monoclinic HfO2 in P21/c, Sn on Hf's site next to Y on Hf's site, charge 0, spin 1/2, about C1 symmetry, nucleus: O with 3 Hf at 2.16 to 2.20 Å and 1 O at 2.23 Å, with the most spin / HSE06 / isotropic ¹⁷O HFCC: -57.1 MHz / anisotropic ¹⁷O hyperfine coupling constant b (A∥ = a + 2b): -95.2 MHz / ¹⁷O quadrupole coupling constant: -9.78 MHz / asymmetry of the EFG tensor: 0.13 / spin density integrated over the atom's Voronoi cell: 0.594 electrons / net s-electron spin within the atom's projector augmented-wave sphere: 0.011 electrons
hexagonal GaN, (Mg_Ga–F_i) defect complex, charge -1, spin 1/2, about Cs symmetry, nucleus: F with 1 Mg at 1.85 Å, part of the defect, 2.18 Å from the atom with the most spin / HSE06 (remark: in a test radical the isotropic part was over 25% off the all-electron value) / ¹⁹F hyperfine A-tensor eigenvalue with the smallest absolute value: 126 MHz / intermediate-magnitude principal value of the ¹⁹F hyperfine tensor: 128 MHz / ¹⁹F hyperfine A-tensor eigenvalue with the largest absolute value: 583 MHz / core contribution to the ¹⁹F Fermi-contact hyperfine coupling: -102 MHz